Simulation summary

Within PET-OMat-S (machine-learned potential), Hf5MoC4 [P-3m1] is found to have a volume of 14.8 Å³ per atom. Within GGA-PBEsol, NbMnGe2 [P2_1, #4] is found to have a volume of 15.0 Å³ per atom. Ga2In3PAs4 [Imm2, #44] was studied in DFT-LDA, where its volume equals 25.1 Å³ per atom. Within GGA-PBE, Sc6InAlN8 [Pmmm] (-1.5% uniaxial strain along [100]) is found to have a volume of 11.3 Å³ per atom.